Computed values

orthorhombic LaSc2O4 (Cmcm, orthorhombic)
functional: r²SCAN
magnetic moment: 0.0 Bohr magnetons per atom

Ti2Co4BeSi (I41/amd)
functional: r²SCAN
magnetic moment: 0.0 Bohr magnetons per atom

monoclinic MgSbSe2Cl (P21/m, monoclinic)
functional: HSE06+D3
magnetic moment: 0.0 Bohr magnetons per atom

orthorhombic GeB3 (Imma, orthorhombic)
functional: HSE06
magnetic moment: 0.0 Bohr magnetons per atom

orthorhombic Zn3AsS2 (Imm2, orthorhombic)
functional: r²SCAN
magnetic moment: 0.0 Bohr magnetons per atom

LiNd2HO3 (Immm)
functional: r²SCAN
remark: 4f moments left out
magnetic moment: 0.0 Bohr magnetons per atom

orthorhombic Li2GeSe3 (Amm2, orthorhombic)
functional: r²SCAN
magnetic moment: 0.0 Bohr magnetons per atom

tetragonal ZrSiO (P4/nmm, tetragonal)
functional: GGA-PBEsol
magnetic moment: 0.0 Bohr magnetons per atom

triclinic Sc7Ti4N12 (P1, triclinic)
functional: r²SCAN
magnetic moment: 0.0 Bohr magnetons per atom

orthorhombic NbGe2 (Pnma, orthorhombic)
functional: r²SCAN
magnetic moment: 0.0 Bohr magnetons per atom

TmTa5B12 (R-3m)
functional: r²SCAN
remark: 4f moments left out
magnetic moment: 0.0 Bohr magnetons per atom

ScSnS3 (R-3)
functional: r2SCAN+rVV10
magnetic moment: 0.0 Bohr magnetons per atom